DFT results

| formula | space group | system | method | remark | result |
|---|---|---|---|---|---|
| ZnInGaO4 (indium gallium zinc oxide) | R3m | In-site Ge, ordered model, q = +1, n_def = 1×10²⁰ cm⁻³, without phonon-carrier scattering | PBEsol (partly with r2SCAN force constants) + T-matrix and Boltzmann transport | the same calculation in r2SCAN missed its lab check on dopants that give free carriers; the defect's scattering is probably a little low; the real, disordered material conducts heat much less well | mean defect scattering rate of 3 THz phonons 21 ns⁻¹ |
| diamond-cubic germanium | - | Na on a lattice site, q = -3, Na relaxed into a vacancy–Na_i-like complex, phonon–electron scattering omitted, n_def = 1 × 10^20 cm^-3 | HSE06 (partly with r2SCAN force constants) + T-matrix and Boltzmann transport | the same calculation in r2SCAN missed its lab check on dopants that give free carriers; from a small supercell, whose images affect the defect strongly; rough, as an atom is too loosely held to be harmonic | mean defect scattering rate of 0.5 THz phonons 0.23 ns⁻¹; mean defect scattering rate of 1 THz phonons 4.9 ns⁻¹; mean defect scattering rate of 1.5 THz phonons 62 ns⁻¹; mean defect scattering rate of 2 THz phonons 150 ns⁻¹; mean defect scattering rate of 3 THz phonons 96 ns⁻¹; mean defect scattering rate of 4 THz phonons 79 ns⁻¹ |